First-principles data

Crystal; Space group; Theory; Result; observed
iron trisulfide; Im-3, No. 204; DFT (PBE); formation energy -0.20 eV/atom; -
BaSbO5H3; C2/m, No. 12; r2SCAN+rVV10; "density 5.19 g/cm³; energy above competing phases 27 meV/atom; cohesive energy 4.39 eV/atom"; -
La3SbSe3; C2; Slack's formula on r2SCAN+rVV10's elastic constants; lattice thermal conductivity at 300 K by Slack's formula 3.9 W/(m K); -
VKO2; I-42d, No. 122; r2SCAN+rVV10; formation energy -2.27 eV/atom; -
NaPb2PdF11; Cm; DFT (r2SCAN); "density 5.37 g/cm³; energy above competing phases 46 meV/atom; cohesive energy 3.46 eV/atom"; -
LuCa2TlO5; C2/m, No. 12; DFT (r2SCAN); volume 13.8 Å³/atom; -
Mo2Na3Br9; Cm, No. 8; r2SCAN+rVV10; net magnetic moment 0.43 μB/atom; -
LaBaPS; P4/nmm, No. 129; hybrid DFT (HSE06); calculated least direct gap 0.64 eV; -
MnNiCu2O4; P2/m, No. 10; r2SCAN+U; bulk modulus 158 GPa; -
HfScAsTe; R3m, No. 160; DFT (r2SCAN); bulk modulus 97 GPa; -
InN3; I4/mcm, No. 140; DFT (r2SCAN); "density 3.89 g/cm³; cohesive energy 3.72 eV/atom"; -
La2CN3Cl; Cmmm, No. 65; DFT (r2SCAN); bulk modulus 78 GPa; -
barium metasilicate; R-3m, No. 166; DFT (r2SCAN); "density 5.98 g/cm³; energy above competing phases 256 meV/atom; cohesive energy 6.03 eV/atom"; BaSiO3 (P212121): density 4.4 g/cm³ (given as specific gravity)
YCuAl2; R-3m; DFT (r2SCAN); "shear modulus 61 GPa; Young's modulus 151 GPa"; -
Ir2NdB2; Fddd, No. 70; DFT (PBE); "shear modulus 52 GPa; Young's modulus 143 GPa"; -
MoCsF4; P-62m, No. 189; DFT (r2SCAN); volume 19.4 Å³/atom; -
Ba3SnO4(O2); Cmmm; hybrid DFT (HSE06); calculated band gap 3.76 eV; -
FeNiCs2O4; C2, No. 5; r2SCAN+U; formation energy -1.47 eV/atom; -
CrInO3; R-3, No. 148; r2SCAN+U; volume 11.2 Å³/atom; -
NbSeI3; C2/c; hybrid DFT (HSE06); calculated least direct gap 1.55 eV; -
Th3Sc; Pm-3m; DFT (r2SCAN); net magnetic moment 0.00 μB/atom; -
FeLiF4; C2, No. 5; r2SCAN+U; "largest altermagnetic splitting 0.19 eV; mean altermagnetic splitting 0.036 eV; lead of the best altermagnetic order over the best other 6.5 meV per magnetic atom"; -
TiGa2I6; P21/c, No. 14; r2SCAN+D4; volume 35.4 Å³/atom; -
GaCuCs2Cl6; Fm-3m, No. 225; r2SCAN+rVV10; net magnetic moment 0.00 μB/atom; -